Within r2SCAN, orthorhombic BaGePt3Sb (Cmcm) is found to have a ρλ product along the least favorable axis of 35.5 ×10⁻¹⁶ Ω m². orthorhombic Co2CrSb2Sc (Pmn21) was studied in r2SCAN, where its N(E_F) including spin-orbit coupling equals 0.47 per eV per atom. Within r2SCAN+rVV10, Ba2AlSnTe5 (Cmc21) is found to have a N(E_F) including spin-orbit coupling of 0.38 per eV per atom. tetragonal FeLaO4Sr (I4mm) was studied in r2SCAN+U, where its ratio of bulk to shear moduli (K/G) equals 1.96, its compressional wave velocity equals 6.48 km s⁻¹, its transverse speed of sound equals 3.57 km s⁻¹, its v_m equals 3.98 km s⁻¹, its θ_Debye equals 496 K and its minimum lattice thermal conductivity equals 1.3 W/(m K).